{"compound": "Tl2PbI4", "space_group": "C2/m", "method": "r2SCAN meta-GGA", "electron effective mass [m0]": 0.39}
{"compound": "(100) CaAuInGa surface", "space_group": "C2/m", "system": "5.2 Å thick film", "method": "PET-OMat-S (machine-learned potential)", "surface energy per unit area [J m-2]": 0.6}
{"compound": "Cd2ZnSe3", "space_group": "Imm2", "system": "(010) surface, 18.9 Å film", "method": "HSE06 hybrid DFT", "⟨dNN⟩ [Å]": 2.525, "slab thickness between the outermost nuclei [Å]": 17.11, "shortest interatomic distance [Å]": 2.439}
{"compound": "Ti5V3Al2N6", "space_group": "P3m1", "system": "substitutional hafnium on the titanium site (site 3 of 5), doped with 5% hafnium", "method": "r2SCAN meta-GGA", "cell parameter a [Å]": 2.965, "length of lattice vector c [Å]": 22.96, "average nearest-neighbor distance at the 3-coordinate dopant site [Å]": 2.155, "relative change in mean atomic volume [%]": 0.693}
{"compound": "Sc6NiGa2", "space_group": "P-62m", "system": "neutral vacant scandium site (14-fold site), 27 atoms per supercell", "method": "r2SCAN+rVV10", "remark": "doubtful", "total magnetization of the cell [Bohr magnetons]": 5.489}
{"compound": "Rh2Pt7", "space_group": "P-31m", "method": "DFT (PBEsol)", "electronic density of states near the Fermi level (within about 0.2 eV) [states/eV per atom]": 1.842, "G_VRH [GPa]": 89.44, "aggregate Young's modulus Y (VRH) [GPa]": 243.3, "elastic modulus C11 [GPa]": 417.9, "elastic modulus C12 [GPa]": 236.8, "elastic modulus C13 [GPa]": 218.6}
{"compound": "PtCo8", "space_group": "I4/mmm", "method": "DFT (PBEsol)", "heat of formation [eV per atom]": 0.0}
{"compound": "pyrochlore lanthanum stannate", "system": "substitutional hydrogen on the oxygen site (next to 4 La), 1 in every 28 substituted", "method": "PBE0", "remark": "doubtful", "total magnetization of the cell [Bohr magnetons]": 0.500, "maximum atom-resolved spin moment [Bohr magnetons]": 0.032}
{"compound": "(11-20) BaCa2Br6 surface", "space_group": "P-31m", "system": "14.7 Å thick film", "method": "HSEsol", "calculated minimum direct band gap [eV]": 5.444}
{"compound": "BaSr2IrO6", "space_group": "C2/m", "method": "DFT (PBEsol)", "remark": "doubtful: two programs disagree under PBEsol", "electronic density of states near the Fermi level (within about 0.4 eV) [states/eV per atom]": 0.346, "spin polarization near the Fermi level [%]": 34.81, "ΔE_mix vs. C2/m Ba3IrO6 and C2/m Sr3IrO6 [meV/atom]": 54.97}
{"compound": "La2CuZnSi2", "space_group": "P-6m2", "method": "SevenNet-l3i5 (machine-learned potential)", "bulk elastic modulus [GPa]": 75}
{"compound": "RbVN2", "space_group": "Fd-3m", "system": "substitutional carbon on the nitrogen site, 1 in every 16 substituted", "method": "DFT (PBEsol)", "calculated largest gap near EF [eV]": 0.282, "calculated gap between the highest occupied and lowest unoccupied levels [eV]": 0.000}